DFT results

GGA-PBEsol run on cubic AuLi3 (space group Fm-3m), uniaxial [001] strain of +1.5% (remark: doubtful: the differences between the cells may be largely numerical noise or rounding) finished: resistivity times mean free path, ρλ (mean over directions) = 12.10 10⁻¹⁶ Ω m², resistivity times mean free path, ρλ (in the basal plane) = 12.00 10⁻¹⁶ Ω m², resistivity times mean free path, ρλ (along c) = 12.31 10⁻¹⁶ Ω m²
r²SCAN run on trigonal MoTaN (space group P3m1) finished: resistivity times mean free path, ρλ (mean over directions) = 6.760 10⁻¹⁶ Ω m², resistivity times mean free path, ρλ (in the basal plane) = 7.242 10⁻¹⁶ Ω m², resistivity times mean free path, ρλ (along c) = 5.965 10⁻¹⁶ Ω m², Poisson's ratio (Hill average) = 0.356, longitudinal speed of sound in a polycrystal = 5.695 km/s, transverse speed of sound in a polycrystal = 2.696 km/s
r²SCAN run on trigonal AlCu2Ag (space group P-3m1) finished: resistivity times mean free path, ρλ (mean over directions) = 10.16 10⁻¹⁶ Ω m², resistivity times mean free path, ρλ (in the basal plane) = 9.341 10⁻¹⁶ Ω m², resistivity times mean free path, ρλ (along c) = 12.31 10⁻¹⁶ Ω m², Poisson's ratio (Hill average) = 0.344, longitudinal speed of sound in a polycrystal = 4.846 km/s, transverse speed of sound in a polycrystal = 2.363 km/s
GGA-PBEsol run on TaRe2 (space group P-3m1) finished: resistivity times mean free path, ρλ (mean over directions) = 5.811 10⁻¹⁶ Ω m², resistivity times mean free path, ρλ (in the basal plane) = 5.416 10⁻¹⁶ Ω m², resistivity times mean free path, ρλ (along c) = 6.804 10⁻¹⁶ Ω m², Poisson's ratio (Hill average) = 0.309, longitudinal speed of sound in a polycrystal = 5.096 km/s, transverse speed of sound in a polycrystal = 2.679 km/s
GGA-PBEsol run on trigonal RuCuAg2 (space group P3m1) finished: resistivity times mean free path, ρλ (mean over directions) = 8.373 10⁻¹⁶ Ω m², resistivity times mean free path, ρλ (in the basal plane) = 7.209 10⁻¹⁶ Ω m², resistivity times mean free path, ρλ (along c) = 12.36 10⁻¹⁶ Ω m², Poisson's ratio (Hill average) = 0.353, longitudinal speed of sound in a polycrystal = 4.732 km/s, transverse speed of sound in a polycrystal = 2.255 km/s
GGA-PBEsol run on MgCu2 (space group P6/mmm) finished: resistivity times mean free path, ρλ (mean over directions) = 7.305 10⁻¹⁶ Ω m², resistivity times mean free path, ρλ (in the basal plane) = 7.334 10⁻¹⁶ Ω m², resistivity times mean free path, ρλ (along c) = 7.248 10⁻¹⁶ Ω m², Poisson's ratio (Hill average) = 0.310, longitudinal speed of sound in a polycrystal = 4.968 km/s, transverse speed of sound in a polycrystal = 2.605 km/s